Crystal, Symmetry, Theory, Result
Co3 Fe2 Si1, "Cmmm, No. 65", r²SCAN, stiffness coefficient c44 153 GPa; stiffness coefficient c55 152 GPa; stiffness coefficient c66 81.0 GPa
elemental ruthenium, "P6_3/mmc, No. 194", r²SCAN, stiffness coefficient c11 618 GPa; stiffness coefficient c12 202 GPa; stiffness coefficient c13 180 GPa; stiffness coefficient c33 666 GPa; stiffness coefficient c44 177 GPa
C13H16N2O3, P-1, r²SCAN+rVV10, stiffness coefficient c44 8.3 GPa; stiffness coefficient c55 12.3 GPa; stiffness coefficient c66 5.6 GPa; stiffness coefficient c14 3.4 GPa; stiffness coefficient c15 -0.2 GPa; stiffness coefficient c16 -2.3 GPa
barium ditelluride, "Pnma, No. 62", r²SCAN+rVV10, stiffness coefficient c44 22.5 GPa; stiffness coefficient c55 19.6 GPa; stiffness coefficient c66 37.1 GPa
Sr2NbMoO6, P21/c, r²SCAN+U, stiffness coefficient c46 4.1 GPa
Ba1 O8 Ru2, "C2/m, No. 12", r²SCAN, stiffness coefficient c11 40.2 GPa; stiffness coefficient c12 12.8 GPa; stiffness coefficient c13 31.9 GPa; stiffness coefficient c22 53.6 GPa; stiffness coefficient c23 17.6 GPa; stiffness coefficient c33 84.7 GPa
C6H8AgN3O2, "P2_1, No. 4", r²SCAN+rVV10, stiffness coefficient c46 0.1 GPa
O17 P6 Sr2, "P2_1, No. 4", r²SCAN, stiffness coefficient c46 -1.4 GPa
potassium monophosphide, "P2_12_12_1, No. 19", r²SCAN+rVV10, stiffness coefficient c11 52.5 GPa; stiffness coefficient c12 14.1 GPa; stiffness coefficient c13 16.1 GPa; stiffness coefficient c22 38.8 GPa; stiffness coefficient c23 11.2 GPa; stiffness coefficient c33 38.1 GPa
C16H12NiO12, "P-1, No. 2", r²SCAN+rVV10, stiffness coefficient c44 22.9 GPa; stiffness coefficient c55 49.7 GPa; stiffness coefficient c66 19.0 GPa; stiffness coefficient c14 -9.1 GPa; stiffness coefficient c15 -31.1 GPa; stiffness coefficient c16 14.6 GPa
ErNiGa4, Cmcm, r²SCAN, stiffness coefficient c44 46.1 GPa; stiffness coefficient c55 71.6 GPa; stiffness coefficient c66 50.9 GPa
CaMg2Ga4, C2/c, r²SCAN, stiffness coefficient c11 128 GPa; stiffness coefficient c12 33.3 GPa; stiffness coefficient c13 27.7 GPa; stiffness coefficient c22 78.3 GPa; stiffness coefficient c23 33.4 GPa; stiffness coefficient c33 89.6 GPa